[r2SCAN meta-GGA] half-Heusler NiZnSb, r2SCAN-relaxed structure: mean Fermi velocity v_F = 9.21 ×10⁵ m/s
[PBE0-D3(BJ)] gaseous ReCp(CO)2(CNMe), CNMe: methyl isocyanide: permanent electric dipole moment = 4.82 D, E(HOMO) = -5.91 eV, computed energy difference between the LUMO and the HOMO = 5.54 eV, E_ZPVE = 393.6 kJ mol⁻¹, standard molar entropy S°_m(298 K) = 505 J/(mol K), harmonic wavenumber of the most intense infrared absorption = 2246 cm⁻¹
[DD-PBE0 on HSE06 geometries] β-trisilicon tetranitride, C–P defect pair (C(N)–P(Si)), charge +1, spin 1/2, on the N site with 3 Si at a mean 1.73 Å, about Cs symmetry, nucleus: Si with 3 N at 1.72 to 1.73 Å and 1 C at 1.84 Å, 1.84 Å from the atom with the most spin, mean of 2 alike (remark: the isotropic part lacks core polarization): isotropic hyperfine interaction with the ²⁹Si nucleus = 33.4 MHz, A_dip(²⁹Si) (A∥ = A_iso + 2A_dip) = 0.93 MHz
[r2SCAN ΔSCF] elemental silicon, Pt–S defect pair (Pt(Si)–S(Si)), charge +2, atom: Si with 3 Si at 2.34 to 2.36 Å and 1 S at 2.35 Å, 2.4 Å from the defect (remark: such values missed their lab check; one k-point can split like atoms by about 0.3 eV; the frozen core may make Si's shifts 10 to 20% too large): binding-energy shift of the Si 2p photoemission peak from its position in the defect-free material = 1.41 eV, initial-state component of the silicon 2p XPS chemical shift, referenced to the defect-free host = 1.44 eV, core-hole screening component of the silicon 2p XPS chemical shift vs. the defect-free crystal = -0.03 eV
[ωB97X-D3(BJ)] gaseous CH2FCN⁻, doublet, much stretched, anion of: fluoroacetonitrile: energy of zero-point vibrations = 0.908 eV, lowest harmonic vibrational frequency = 95 cm⁻¹, largest harmonic wavenumber = 3338 cm⁻¹
[HSE06-D3(BJ)//r2SCAN+rVV10] Cu2O(100) with 5.6 bridging OH per nm² (a model of copper's native oxide), bis(ethylcyclopentadienyl)ruthenium adsorbed on a full inhibitor layer of aniline (bound by aniline + OH* → C6H6N* + H2O; 4.2 per nm²), less one molecule per cell,, 1.43 nm² cell (remark: not checked against measurements): molecular adsorption energy (negative if bound) = -0.85 eV
[transition-state theory on r2SCAN+rVV10] clean (110) facet of W, reaction MoF6 → MoF5* + F* at a full inhibitor layer of acetic acid (bound by AcOH → C2H3O2* + ½ H2; 7.4 per nm²), 1.48 nm² periodic slab, gas held at 10 Pa (remark: not checked against measurements; a higher saddle may lie on the way; each molecule is taken to wait as the bound ion; the adsorbed precursor is ionized, so this holds only at about one per cell; the inhibitors move aside, over an unknown barrier; with estimated vibrations): common logarithm of the net per-site reaction rate in s⁻¹ at 250 °C, competition from other reactions ignored = -23.0, common logarithm of the net per-site reaction rate in s⁻¹ at 400 °C, competition from other reactions ignored = -15.3, common logarithm of the net per-site reaction rate in s⁻¹ at 550 °C, competition from other reactions ignored = -11.8
[binary-encounter-Bethe (BEB) theory on Hartree-Fock orbitals with an ωB97M-V threshold] gaseous P(CF3)2, name: bis(trifluoromethyl)phosphorus (remark: not checked against measurements): σ_max (total electron-impact ionization) = 10.7 Å², electron energy E_max at peak ionization cross section = 113 eV
[PBEsol on HSE06 geometries] zirconium(IV) silicate in I4_1/amd, vacant Si site (Vac(Si)), charge -3, spin 1/2, about Cs symmetry, nucleus: Zr with 8 O at 2.06 to 2.27 Å, 2.06 Å from the atom with the most spin (remark: this charge is never the stable one): Voronoi spin population of the atom = -0.004 electrons
[r2SCAN meta-GGA] gallium monoarsenide in F-43m, 90° Shockley partial, Burgers vector 1/6⟨112⟩, line along ⟨110⟩, glide plane (111), core structure: glide set, with the double-period reconstruction, dipole array with cores 20 Å apart (remark: not checked against measurements): minimum bond angle at the Ga core = 92 deg, largest bond angle in the Ga core = 136 deg, minimum relative change in atomic Voronoi volume at the Ga core, relative to bulk = -5.1 %, upper limit of the per-atom Voronoi volume change with respect to the perfect crystal, Ga core = 8.1 %
[PBEsol + transition-state theory with r2SCAN vibrations] Lu atom adsorbed on the mixed Lu–Si termination of CrB-type LuSi(001), unreconstructed surface (remark: the same calculation in r2SCAN missed its lab check on pure metals' adatoms; this ideal face wouldn't be stable in equilibrium): base-10 logarithm of the defect diffusion coefficient (cm²/s) parallel to [100] at 300 °C = -14.0, common logarithm of the surface mass-transport product δD (cm³/s) for diffusion along [100] in stoichiometric material at 100 °C = -48.7, common logarithm of the surface mass-transport product δD (cm³/s) for diffusion along [100] in stoichiometric material at 300 °C = -35.0, common logarithm of the surface mass-transport product δD (cm³/s) for diffusion along [100] in stoichiometric material at 400 °C = -31.2
[PBEsol + Boltzmann transport with a constant mean free path] LaNiGa2 in Cmmm, crystal structure from r2SCAN, cell edges a, c, b in order of increasing length (remark: not checked against measurements): orbital MR (B ⊥ I, Bλ = 100 T nm, three-axis average) = 2.3 %, orbital MR (B ⊥ I, Bλ = 1000 T nm, three-axis average) = 56 %, ordinary (orbital) longitudinal magnetoresistance averaged over three axes at a field–mean-free-path product of 100 T nm = 1.2 %, ordinary (orbital) longitudinal magnetoresistance averaged over three axes at a field–mean-free-path product of 1000 T nm = 25 %
[B2GP-PLYP-D3(BJ)//ωB97X-D3(BJ)] gas-phase dissociative ionization e⁻ + InMe2Br → InMe2⁺ + Br + 2 e⁻ (remark: not checked against measurements): thermochemical threshold at 0 K = 9.60 eV
[DD-PBE0] N on O's site in amorphous In-Zn oxide (In:Zn = 5:1), at an O site originally bonded to Zn at 1.97 Å, Zn at 2.01 Å, In at 2.16 Å, In at 2.18 Å (remark: a learned potential made the glass; not checked against measurements, and a related check on crystals missed; a single hole may be bound too weakly; one site in one model): U_eff = -0.44 eV
[r2SCAN ΔSCF on r2SCAN+rVV10 geometries] amorphous SiO2 bearing 4.1 OH groups per square nanometer, C atom (in a molecule with no bond to the surface; bonded to 2 O and C) of intact adsorbed CF3COOH, surface concentration Γ = 0.69 nm⁻² (remark: its lab check passed, but had no case like this; one small patch, and a learned potential made the glass; the surface is metastable, as it has a lower form): C 1s binding energy (referenced to the vacuum level of the adsorbate-free surface, calibrated to one measured line) = 295.72 eV
[HSE06 on r2SCAN+rVV10 geometries] tetragonal (P42/nmc) ZrO2 with Mg on 3.12% of the cation sites and compensating vacancies on 1.56% of the O sites, stress-free, one quasi-random Zr31MgO63 cell (remark: not checked against measurements): E_HOMO − E_HOMO(polar Pca2_1 phase), anion-aligned = -0.12 eV, conduction band edge relative to that of the polar Pca21 phase, with levels aligned at the anions = 0.36 eV
[r2SCAN meta-GGA] gallium mononitride, Li–Sn defect pair (Li(Ga)–Sn(Ga)), charge 0, C1 symmetry, local vibrational mode: the 2nd highest of 5, mainly a stretch of N-Li, in a phonon gap (remark: its lab check passed, but had no case like this): harmonic isotope shift for ⁷Li → ⁶Li substitution at the defect Li site = 6.6 cm⁻¹, ν_harm(¹⁵N) − ν_harm(¹⁴N) for substitution of one N at a distance of 2.19 Å from the defect Li = -6.5 cm⁻¹
[transition-state theory with Eckart tunneling on r2SCAN-D4//ωB97X-D3(BJ)] gas-phase addition MoO2(acac)2 + SiH4 → MoH(O)(SiH3O)(acac)2, acac: acetylacetonate (remark: not checked against measurements; may be far slower at low pressure): log10 of the high-pressure-limit rate constant (cm³ molecule⁻¹ s⁻¹) at 100 °C = -29.5, log10 of the high-pressure-limit rate constant (cm³ molecule⁻¹ s⁻¹) at 200 °C = -26.2, log10 of the high-pressure-limit rate constant (cm³ molecule⁻¹ s⁻¹) at 300 °C = -24.0, log10 of the high-pressure-limit rate constant (cm³ molecule⁻¹ s⁻¹) at 400 °C = -22.5
[RPBE ΔSCF on r2SCAN+rVV10 geometries] uncovered (0001) face of ruthenium, surface Ru atom (bonded to 9 Ru, and to F of the adsorbate; 0.1 Å above the adsorbate-free surface's top heavy atom; one of 7 alike) beside the adsorbed product of the step MoF6 → MoF5* + F*, surface concentration Γ = 0.99 nm⁻² (remark: its lab check passed, but had no case like this; the product may have lower forms): E_B(Ru 3d5/2) (E_F = 0, calibrated to one experimental line) = 279.78 eV, Ru 3d5/2 binding energy shift relative to the substrate peak = -0.22 eV
[B2GP-PLYP-D3(BJ)//ωB97X-D3(BJ)] the gas-phase dissociative electron attachment e⁻ + SeH(SiMe3) → SeH + SiMe3⁻ (remark: not checked against measurements): thermochemical threshold at 0 K = 2.74 eV
[ωB97M-V//ωB97X-D3(BJ)] gas-phase SiH3 elimination from SiH(SiH3)2⁻ yielding SiH3SiH⁻ (remark: not checked against measurements): D(0 K) = 3.17 eV
[RPBE on r2SCAN geometries] NbB2 in P6/mmm, interstitial Co (remark: not checked against measurements; it pushes an atom of B off its site): dissolution energy of Co, referenced to bulk Co = 4.40 eV
[PBE0-D3(BJ)] the gas-phase reaction Sn(SiH3)4 → Sn(SiH3)3 + SiH3: Sn-L bond length in the reactant (L = leaving ligand, bound through Si) = 2.565 Å, Wiberg-Mayer bond order to the leaving group (total) = 0.97, relaxed stretching force constant of the bond being broken = 133 N/m, Q_Bader(L), L = leaving ligand, reactant geometry = -0.04 e, vertical bond dissociation energy, electronic energy only = 272 kJ mol⁻¹
[r2SCAN+rVV10//rev-vdW-DF2] Pt3Al in P4/mbm (remark: not checked against measurements): formation free energy at 200 °C including harmonic vibrational contributions = -0.718 eV atom⁻¹, formation free energy at 300 °C including harmonic vibrational contributions = -0.716 eV atom⁻¹, formation free energy at 400 °C including harmonic vibrational contributions = -0.714 eV atom⁻¹
[PBE0-D3(BJ)//ωB97X-D3(BJ)] loss of Cl⁻ from CuHCl on gas-phase electron attachment to leave neutral CuH (remark: not checked against measurements): thermochemical threshold at 0 K = -0.97 eV
[RPA+rSE@PBEsol//r2SCAN+rVV10] HfCl4 on fluorinated r-TiO2(110) with terminal and bridging F densities of 5.2 and 5.2 nm⁻², molecular adsorbate, areal density 0.87 nm⁻² (remark: not checked against measurements; depends on the slab's thickness; the surface is metastable, as it has a lower form): electronic adsorption energy ΔE_ads, exothermic negative = -0.88 eV
[ωB97M(2)//PBE0-D3(BJ)] the gas-phase reaction Mo(NMe2)4 + NH3 → Mo(NH2)(NMe2)3 + HNMe2 (remark: not checked against measurements): reaction enthalpy at 298 K = 24.4 kJ mol⁻¹
[DFT-LDA] rhombohedral-stacked WS2 bilayer in the AbA BcB configuration, out-of-plane pressure of 1 GPa, stacking labeled bottom to top, anions in uppercase (remark: not checked against measurements): vacuum-aligned VBM (upper-side vacuum) = -5.449 eV, conduction band edge with respect to the vacuum level above the slab = -4.204 eV
[r2SCAN ΔSCF on r2SCAN+rVV10 geometries] clean (110)-oriented RuAl surface, W atom (in Cl3OW; bonded to O and 3 Cl, and to 2 Ru and Al of the surface) of reacted WOCl4 (split into Cl3OW (on Al and Ru) and Cl (on Al and Ru)), surface concentration Γ = 1.00 nm⁻² (remark: not checked against measurements; other products may be lower; less sure for a transition metal in a compound): W 4f7/2 core-level shift relative to W bonded to O and 4 Cl in gas-phase WOCl4, with the work function of the adsorbate-free surface added = -5.19 eV, initial-state part of the W 4f7/2 shift (relative to W bonded to O and 4 Cl in gaseous WOCl4, after adding the adsorbate-free surface's work function) = -2.03 eV, final-state (screening) part of the W 4f7/2 shift (relative to W bonded to O and 4 Cl in gaseous WOCl4, after adding the adsorbate-free surface's work function) = -3.16 eV
[ωB97M-V/SMD//B3LYP-D4] first transition structure in the reaction where HF cleaves the Si–N bond of Si(NHSiH3)2(OH)–NHSiH3 (a molecular model of silicon nitride) in water, 3 further explicit waters, etchant at 1 mol/L, associative path; at this point: Si-F forms: WBI of the Si–N bond to the leaving group = 0.74, intrinsic atomic orbital (IAO) charge on the Si center = 1.79 e, net atomic charge of the leaving N from IAO population analysis = -1.19 e, WBI of the forming Si–F bond = 0.16
[HSE06 hybrid DFT] monoclinic zirconium(IV) oxide, vacancy–H defect pair (Vac(O)–H(i)), charge -2, spin 1/2, on the O site with 4 Zr at a mean 2.21 Å, about C1 symmetry, nucleus: Zr with 6 O at 2.11 to 2.29 Å, with the most spin (remark: not checked against measurements): quadrupole interaction constant eQV_zz/h for zirconium-91 = -29.2 MHz, quadrupole asymmetry parameter = 0.37
[ωB97M-V/SMD//B3LYP-D4 with 12 explicit outer waters] the aqueous equilibrium [MoF2(H2O)4]⁺ + F⁻ ⇌ [MoF3(H2O)3] + H2O (remark: this method missed its lab check; the method's mean absolute error on like measurements is 1.8 log units): binding constant expressed as log10 K at 25 °C = 3.5, ΔG° of reaction at 25 °C = -19.8 kJ mol⁻¹